DFT results

tetragonal PtVO4 (space group I41md, #109), (110) surface, 2 O termination above PtV, from the bulk band edges
functional: hybrid DFT (HSE06)
electron affinity: 5.2 eV

tetragonal BaPd2O3 (space group I41/amd, #141), (001) surface, a half-occupied layer of Pd termination above BaO3, from the bulk band edges
functional: hybrid DFT (HSE06)
electron affinity: 1.8 eV

hexagonal potassium hexafluorosilicate, (11-20) surface, 2 F termination above K2SiF2, from the bulk band edges
functional: DFT (r2SCAN)
electron affinity: 0.4 eV

ZnSeO3 (space group Pbca), (001) surface, ending in O over Zn, from the bulk band edges
functional: DFT (r2SCAN)
electron affinity: 2.4 eV

orthorhombic Ca2BN2H (space group Pnma, #62), (210) surface, N termination above H, from the bulk band edges
functional: DFT (r2SCAN)
electron affinity: 1.2 eV

ilmenite-type MnGeO3 (space group R-3), (10-11) surface, ending in O over Ge, from the bulk band edges
functional: hybrid DFT (HSE06)
electron affinity: 4.1 eV

LiTbSe2 (space group R-3m), (10-17) surface, ending in half a plane of Li over Se, from the bulk band edges
functional: hybrid DFT (HSE06)
remark: 4f levels left out
electron affinity: 3.2 eV

tetragonal Ca4GeSe5 (space group I4, #79), (110) surface, a half-occupied layer of GeSe termination above CaSe, from the bulk band edges
functional: hybrid DFT (HSE06)
electron affinity: 2.6 eV

Ca(H2SO4)2(HSO4)2 (space group P-1), (010) surface, ending in 2 H (out of H2O2) over 2 O (out of H2O2) and O, from the bulk band edges
functional: hybrid DFT (HSE06)
electron affinity: 1.7 eV

monoclinic manganese pyroarsenate (space group C2/m, #12), (001) surface, a half-occupied layer of Mn termination above 2 O, from the bulk band edges
functional: r²SCAN+U
electron affinity: 4.1 eV

monoclinic BaW2TeO9 (space group P21, #4), (001) surface, Ba termination above O, from the bulk band edges
functional: hybrid DFT (HSE06)
electron affinity: 1.9 eV

monoclinic MgIn2F4 (space group C2/c, #15), (010) surface, 2 F termination above 2 In, from the bulk band edges
functional: DFT (r2SCAN)
electron affinity: 2.6 eV

tetragonal ordered InAs0.5P0.5 (space group P-4m2, #115), (100) surface, InAs termination above InP, from the bulk band edges
functional: r²SCAN+rVV10
electron affinity: 4.6 eV

monoclinic Ag2Cr2GeS6 (space group C2/m, #12), (001) surface, a half-occupied layer of Ag termination above 3 S, from the bulk band edges
functional: hybrid DFT (HSE06)
electron affinity: 2.5 eV

Ba2ErCl7 (space group P21/c), (010) surface, ending in Cl over Er, from the bulk band edges
functional: r²SCAN+rVV10
remark: 4f levels left out
electron affinity: 2.5 eV

NaSrBO3 (space group P21/c), (010) surface, ending in Na over O, from the bulk band edges
functional: DFT (r2SCAN)
electron affinity: -0.3 eV

Cu2In2Te3S (space group C2), (110) surface, ending in Te over In, from the bulk band edges
functional: hybrid DFT (HSE06)
electron affinity: 4.3 eV

orthorhombic Y2MnS4 (space group Cmc21, #36), (010) surface, S termination above S and Y, from the bulk band edges
functional: DFT (r2SCAN)
electron affinity: 4.7 eV

orthorhombic Sc2TiO5 (space group Cmc21, #36), (110) surface, 2 O termination above O, from the bulk band edges
functional: hybrid DFT (HSE06)
electron affinity: 2.4 eV

hexagonal elpasolite Cs2NaAlF6 (space group R-3m), (0001) surface, ending in half a plane of Na over CsF3, from the bulk band edges
functional: hybrid DFT (HSE06)
electron affinity: -2.5 eV

monoclinic Ag2Pd(NO2)4 (space group P21/c, #14), (001) surface, O (out of AgN2O) termination above O, AgN2 (out of AgN2O) and 3 O, from the bulk band edges
functional: hybrid DFT (HSE06)
electron affinity: 4.0 eV

Na14Mn2O9 (space group P-3), (0001) surface, ending in 3 Na over 3 O, from the bulk band edges
functional: hybrid DFT (HSE06)
electron affinity: 0.7 eV

orthorhombic ordered Mg0.5Cd0.5Te (space group Pmn21, #31), (100) surface, MgCdTe2 termination above MgCdTe2, from the bulk band edges
functional: r²SCAN+rVV10
electron affinity: 3.7 eV

In3GaP4 (space group P-43m), (210) surface, ending in P over InGa, from the bulk band edges
functional: hybrid DFT (HSE06)
electron affinity: 3.8 eV